Calculated properties

Formula  Symmetry  Case  Method  Result
Sc$_{3}$GaAl$_{4}$N$_{8}$  Cm, #8  -  MACE-MPA-0+D3(BJ) (machine-learned potential)  volume 12 Å³ per atom
Ga$_{6}$P$_{2}$AsSb$_{3}$  P3m1, #156  -1% isotropic strain within the (0001) plane  HSE06 hybrid DFT  theoretical smallest direct gap 0.309 eV; energy relative to the unstrained cell 2.540 meV/atom; mean in-plane stress, positive in tension -1.489 GPa
rutile VO$_{2}$  -  under +3.6% shear between [110] and [001]  DFT-LDA  density of states within about 0.2 eV of the Fermi level 0.575 states/eV per atom; spin polarisation near the Fermi level 72.98 %; largest spin moment on one atom 0.949 μB
Au$_{2}$AgSn$_{4}$  R$\bar{3}$m, #166  -  r2SCAN meta-GGA  density 9.639 g/cm³; mean distance to the nearest neighbour 2.827 Å; lattice constant a 4.549 Å; lattice constant c 28.16 Å; mean distance from the Au site to its 8 nearest neighbours 2.877 Å
Mg2FeIr4Ge3  P-4m2  -  DFT (PBEsol)  density of states within about 0.2 eV of the Fermi level 0.503 states/eV per atom; spin polarisation near the Fermi level -14.06 %; largest spin moment on one atom 2.609 μB
MgTaVO$_{6}$  Cm, #8  -  DFT (PBEsol)  hole mass (harmonic mean over directions) 2.114 m_e
MnP-type ZrTe  -  under +1.5% shear between [010] and [001]  OFR2  density of states within about 0.2 eV of the Fermi level 0.407 states/eV per atom; energy relative to the unstrained cell 0.837 meV/atom; shear stress 0.739 GPa
YPd2Sn2  I4/mmm  -  PET-MAD-S 1.6 (machine-learned potential)  volume 22 Å³ per atom